Calculated properties

HSE06 run on Nb2Se9 [P-1] finished: calculated electronic band gap = 1.48 eV
HSE06 run on InSe2H [Cc] finished: calculated electronic band gap = 1.57 eV
HSE06 run on Li7H5O [Cmcm] finished: calculated electronic band gap = 4.67 eV
r2SCAN run on Ru4ScGe3 [I4/mmm] finished: calculated electronic band gap = 0.00 eV
HSE06 run on YbRu [Pm-3m] finished: calculated electronic band gap = 0.00 eV
r2SCAN run on Au2ZrAl [Fm-3m] finished: calculated electronic band gap = 0.00 eV
HSE06 run on C5H18B9N [P-1] finished: calculated electronic band gap = 3.69 eV
r2SCAN+U run on PuCs2Br4 [I4/mmm] finished: calculated electronic band gap = 0.30 eV
r2SCAN+rVV10 run on C9H6OS [Pc] finished: calculated electronic band gap = 2.88 eV
r2SCAN+rVV10 run on Al2GaInBr8 [P-3m1] finished: calculated electronic band gap = 3.19 eV
r2SCAN run on Sc2CoCu [Fm-3m] finished: calculated electronic band gap = 0.00 eV
r2SCAN run on AlMnTi [Amm2] finished: calculated electronic band gap = 0.00 eV
HSE06 run on ZrCeCa2As4 [P2/m] finished: calculated electronic band gap = 0.30 eV
HSE06 run on Ce5Ho3N8 [R-3m] (remark: 4f levels left out) finished: calculated electronic band gap = 0.00 eV
r2SCAN run on Ag3MnS4 [I-42m] finished: calculated electronic band gap = 0.00 eV
r2SCAN run on Zn2Rh [Cmcm] finished: calculated electronic band gap = 0.00 eV
HSE06 run on AlCo4CuSe8 [F-43m] finished: calculated electronic band gap = 1.10 eV
r2SCAN+U run on KCrP4O12 [C2/m] finished: calculated electronic band gap = 3.47 eV
r2SCAN run on Zn2Rh5GeB2 [P4/mbm] finished: calculated electronic band gap = 0.00 eV
r2SCAN run on GaMg2Sr8 [C2/m] finished: calculated electronic band gap = 0.00 eV
r2SCAN run on Rb2SrSe2O6 [R-3m] finished: calculated electronic band gap = 4.78 eV
HSE06 run on V2HfNa3Se6 [C2/m] finished: calculated electronic band gap = 1.25 eV
HSE06 run on Ca2H2(CN2) [P-3m1] finished: calculated electronic band gap = 4.03 eV
HSE06 run on AgSb4 [P2_1/c] finished: calculated electronic band gap = 0.00 eV